| Formula | Space group | System | Method | Remark | Result |
|---|---|---|---|---|---|
| gaseous C5H7O (SMILES O=C1[CH]CCC1) | - | - | ωB97M-V//ωB97X-D3(BJ) | not checked against measurements | AEA 1.52 eV |
| monoclinic Ga$_2$O$_3$ | - | oxygen self-interstitial adjacent to the oxygen self-interstitial, charge -1, spin 1/2, about Ci symmetry, nucleus: Ga with 5 O at 1.84 to 1.98 Å, 1.97 Å from the atom with the most spin, mean of 2 alike | PBEsol on HSE06 geometries | this charge is never the stable one | net unpaired spin inside the atomic Voronoi polyhedron -0.003 electrons |
| gaseous [BMe2(vinyl)]2 | - | - | PBE0-D3(BJ) | - | shortest B-C distance, centre to ligand 1.561 angstrom; largest B-C separation between central B and a ligand C 1.569 angstrom; partial charge on the central B from IAO population analysis 0.35 e; Bader partial charge on the B centre 2.02 e; distance between the two central atoms 3.616 angstrom |
| In-Zn-O in the amorphous phase (In:Zn at. ratio 1:2) | - | O atom (bonded to 1 In and 3 Zn at 1.88 to 2.08 Å), defect-free, quenched sample 2 | DFT (r2SCAN) | such values missed their lab check; a learned potential made the glass | ¹⁷O C_Q -3.34 MHz; electric field gradient asymmetry parameter 0.31 |
| Ir(111) slab with a p(2×2) array of O adatoms in threefold fcc positions (¼ monolayer) | - | C atom (bonded to 3 H and Al; one of 2 alike) of intact adsorbed AlMe2Cl, coverage 0.98 per nm² | r2SCAN ΔSCF on r2SCAN+rVV10 geometries | its lab check passed, but had no case like this; at best metastable, as a reacted form is lower | BE(C 1s) relative to the Fermi edge with single-line experimental calibration 282.44 eV |
| orthorhombic YNiGa$_4$ | Cmcm | r2SCAN structure, axes a < c < b | HSE06 + Boltzmann transport with a constant mean free path | not checked against measurements | three-axis average of the transverse orbital MR at a field-mean free path product of 100 T nm 2.5 %; three-axis average of the transverse orbital MR at a field-mean free path product of 1000 T nm 51 %; ordinary (orbital) longitudinal magnetoresistance averaged over three axes at a field–mean-free-path product of 100 T nm 1.3 %; ordinary (orbital) longitudinal magnetoresistance averaged over three axes at a field–mean-free-path product of 1000 T nm 20 % |
| anatase TiO2 with 1 Be for Ti and 2 Ta for Ti in 16 formula units | - | lowest arrangement found, stress-free, space group P1, the ideal anatase cell's axes a ≤ b, single domain at 0 K and fixed strain | DFT (PBEsol) | the same calculation in r2SCAN+rVV10 missed its lab check; the cell is polar, so this may be a frozen ferroelectric's response | effective k value along b over ±1 MV/cm 65.3; induced polarization ΔP$_b$ at 1 MV/cm (E ∥ b, polarity with the weaker response) 5.68 μC/cm2; volumetric capacitive energy density at 1 MV cm⁻¹ along b, for the field sign giving the smaller induced polarization 2.79 J/cm³; induced polarisation along the b axis at 1 MV/cm (softer polarity) 5.70 μC/cm2; energy stored per unit volume in a 1 MV/cm field along the softer of the ±b directions 2.79 J/cm³ |
| C | Fd-3m | Mg on C's site, charge +1, spin 3/2, about Td symmetry, nucleus: C with 4 C at 1.54 to 1.55 Å, 2.54 Å from the atom with the most spin, mean of 12 alike | hybrid DFT (HSE06) | - | isotropic ¹³C hyperfine coupling constant 2.33 MHz; anisotropic ¹³C HFC A$_{aniso}$ (A∥ = A$_{iso}$ + 2A_aniso) -0.39 MHz; net unpaired spin inside the atomic Voronoi polyhedron 0.011 electrons; s contribution to the site's PAW-sphere spin magnetisation 0.001 electrons; l = 1 component of the spin population in the atom's PAW sphere 0.008 electrons |
| β-Si$_3$N$_4$ | - | nitrogen–silicon divacancy, on the N site with 3 Si neighbours at a mean 1.73 Å, net spin 3 μB at charge +2 and 2 μB at charge +1 | HISS | the same atoms are lower as another defect; the spin is unsure; this method missed its lab check | (2+/+) thermodynamic transition level above the valence band edge 0.95 eV; (2+/+) thermodynamic transition level below the conduction band edge 5.68 eV |
| isolated Be⁰–Zr⁰ atom pair | - | lowest electronic state found, positive if the Zr end is positive | scalar-relativistic r2SCAN | - | permanent dipole moment (PDM) at R = 0.1 Å 0.67 D; permanent dipole moment (PDM) at R = 0.125 Å -0.60 D; permanent dipole moment (PDM) at R = 0.15 Å -0.71 D; permanent dipole moment (PDM) at R = 0.2 Å -2.09 D; permanent dipole moment (PDM) at R = 0.25 Å 0.39 D; permanent dipole moment (PDM) at R = 0.3 Å 0.34 D |
| silicon nitride wet-etch step in which water, aided by H$_3$PO$_4$, cleaves the Si–N bond of Si(OH)$_2$-NH in the ring cluster model Si(OH)$_2$NH(SiH$_2$NH)$_2$ in aqueous solution | - | 3 further explicit waters, etchant at 1 mol/L, associative path | r2SCAN-D4/SMD//B3LYP-D4 | this method missed its lab check; the change with temperature is unreliable; ωB97M-V's Si-N barriers are far below those from measured etch rates | log10 k (Eyring, per bond, k in s⁻¹, 80 °C, 1 M etchant) 5.7; log10 k (Eyring, per bond, k in s⁻¹, 160 °C, 1 M etchant) 5.2 |
| cubic Al | Fm$\bar{3}$m | in biaxial tension in (100), equal strains in the plane, free along its normal | DFT (r2SCAN) | - | perpendicular strain ε$_⊥$ at an in-plane biaxial strain of 9.5% -9.6 %; perpendicular strain ε$_⊥$ at an in-plane biaxial strain of 10% -10.8 % |